Formula; Space group; Case; Functional; Remark; Result
SiC; #186; 4H, equibiaxial tensile strain in the (11-20) plane, out-of-plane stress relaxed; r2SCAN; -; "d(Si–C) of the most stretched bond at biaxial strain ε = 0% 1.894 Å; d(Si–C) of the most stretched bond at biaxial strain ε = 0.8% 1.907 Å; d(Si–C) of the most stretched bond at biaxial strain ε = 2% 1.928 Å; d(Si–C) of the most stretched bond at biaxial strain ε = 4% 1.964 Å; d(Si–C) of the most stretched bond at biaxial strain ε = 6% 2.003 Å; d(Si–C) of the most stretched bond at biaxial strain ε = 8% 2.046 Å"
Si-I; -; pair made of a F interstitial defect and a substitutional B atom, charge 0, C1 but nearly Cs symmetry, local vibrational mode: the highest of 4, mainly a stretch of Si-B; RPBE at r²SCAN's lattice; -; harmonic mode frequency ω (64-site supercell, Brillouin zone sampled at one point) 675 cm^-1
corundum-type Ga2O3; -; F at the O position, defects of charge +1, no scattering by free electrons or holes, mean over crystal directions; HSE06 (partly with r²SCAN force constants) + T-matrix and Boltzmann transport; "the same calculation in r2SCAN missed its lab check on dopants that give free carriers; the defect's scattering is probably a little low"; defect concentration for a 10% reduction in lattice thermal conductivity at room temperature 3.8e+20 per cm³
gas-phase dissociation SiH(OMe) → Si(OMe) + H; -; -; PBE0-D3(BJ)//ωB97X-D3(BJ); not checked against measurements; bond cleavage energy at 0 K 3.01 eV
half-Heusler MgNiBi; #216; -; r2SCAN; not checked against measurements; (ħω_p)² 32.4 eV²
cubic Y2O3; Ia-3; vacancy of O, net spin 0 μB at charge 0 and 1 μB at charge -1; HISS; "the host also self-traps holes; such values missed their lab check"; vertical emission energy for radiative hole capture at charge state -1 5.23 eV
gas-phase dissociation PH2(OtBu) → PH2 + OtBu; -; -; ωB97M-V//ωB97X-D3(BJ); not checked against measurements; bond cleavage energy at 0 K 3.39 eV
non-crystalline Ta2O5 with 4.7 surface OH groups per square nanometer; -; reaction OH* + Hacac → acac* + H2O (Hacac = acetylacetone (enol)), slab cell with a surface area of 1.27 nm²; HSE06-D3(BJ)//r²SCAN+rVV10; "not checked against measurements; one patch of a glass that a learned potential made; the slab has a lower form"; "E(adsorbed products) − E(separated reactants) -1.09 eV; reaction energy including product desorption, relative to the separated reactants -0.87 eV; product desorption energy 0.22 eV"
perovskite phase of SrTiO3; -; (111) film coherently strained by +2% in plane, Cc space group; r²SCAN+rVV10; "not checked against measurements; functionals give different space groups"; "effective number of nearest neighbors around Ti 5.6; maximum Ti displacement from the ideal position 0.14 Å; maximum O displacement from the ideal position 0.14 Å"
gas-phase dissociation GaBr3(PMe3) → GaBr3 + PMe3; -; -; r²SCAN-D4//ωB97X-D3(BJ); not checked against measurements; bond cleavage energy at 0 K 1.59 eV
Al2(NiPr2)2H4 sublimation to AlC6H16N vapor (per 1/2 mol of Al2(NiPr2)2H4); -; molecular crystal, space group C2/c, Z = 2 in the primitive cell; rev-vdW-DF2; this method missed its lab check on differences between like compounds; ZPE(gas) − ZPE(crystal) -8.2 kJ/mol
amorphous In-Zn oxide (In:Zn = 1:3); -; "O atom (neighbours Zn at 1.94 Å (which has 4 O), Zn at 1.96 Å (3 O), Zn at 2.16 Å (5 O), In at 2.27 Å (6 O); 2.52 Å from the defect) at an O vacancy (charge +2; the missing O was bonded to 1 In and 3 Zn; nearest metals Zn at 2.1 Å, In at 2.2 Å, Zn at 2.3 Å, Zn at 2.4 Å and In at 3.4 Å), 1 eV broadening, energy scale calibrated to ZnO's measured peak"; r²SCAN with half a core hole; "such values missed their lab check; a learned potential made the glass; includes a lasting rearrangement of the glass"; 5th peak energy in O K-XANES (of 5 peaks) 547.3 eV